Simulation summary

* monoclinic SrIrZn3 (No. 12): r²SCAN width of the hyperbolic region 0.00 eV, interband ε2 averaged over 800–2500 nm 28